## ordered In$_{0.25}$Al$_{0.75}$P$_{0.5}$As$_{0.5}$ in Pmm2, +1.5% biaxial strain parallel to (010)
PBEsol results
lowest optical phonon at the zone centre (negative if imaginary): 61.71 cm⁻¹

## Ba$_{2}$AlTaO$_{6}$ (barium aluminum tantalate) in Fm$\bar{3}$m
r²SCAN+rVV10 results
lowest optical phonon at the zone centre (negative if imaginary): 143.1 cm⁻¹

## MnS (manganese monosulfide) in P6$_{3}$/mmc
SevenNet-0 (machine-learned potential) results
remark: not the ground state
lowest optical phonon at the zone centre (negative if imaginary): -136.6 cm⁻¹

## ordered Si$_{0.5}$Ge$_{0.5}$ in P3m1, -0.8% biaxial strain parallel to (0001)
PET-OMAD-S (machine-learned potential) results
lowest optical phonon at the zone centre (negative if imaginary): 52.65 cm⁻¹

## ordered Ge$_{0.75}$Si$_{0.25}$ in P3m1, -1.5% biaxial strain parallel to (0001)
GFN1-xTB (tight binding) results
lowest optical phonon at the zone centre (negative if imaginary): 41.30 cm⁻¹

## ordered Hf$_{0.25}$Zr$_{0.25}$Ti$_{0.5}$O$_{2}$ in P$\bar{4}$m2, -1.6% biaxial strain parallel to (110)
PBEsol results
lowest optical phonon at the zone centre (negative if imaginary): -129.8 cm⁻¹
mean electronic relative permittivity: 5.520
long-wavelength refractive index (mean over directions): 2.349

## Br3 Cl3 Cs3 Lu1 in R3m
PET-OMAD-S (machine-learned potential) results
lowest optical phonon at the zone centre (negative if imaginary): -50.73 cm⁻¹

## half-Heusler TiNiSn in F-43m, +2.25% biaxial strain in the (001) plane, other dimensions held
PBE results
lowest optical phonon at the zone centre (negative if imaginary): 193.9 cm⁻¹

## ordered Hg$_{0.25}$Zn$_{0.75}$Se$_{0.5}$Te$_{0.5}$ in Pmm2
r²SCAN results
lowest optical phonon at the zone centre (negative if imaginary): 22.18 cm⁻¹

## B1 Ga1 P2 in R3m, +2% biaxial strain parallel to (0001)
PBE results
lowest optical phonon at the zone centre (negative if imaginary): 129.3 cm⁻¹

## FeBr$_{2}$ (ferrous bromide), freestanding sheet, strained +3% along both in-plane axes
r²SCAN results
lowest optical phonon at the zone centre (negative if imaginary): 32.05 cm⁻¹

## Co3 Cu3 Sn2 in Pmm2
MACE-MPA-0 (machine-learned potential) results
lowest optical phonon at the zone centre (negative if imaginary): 82.39 cm⁻¹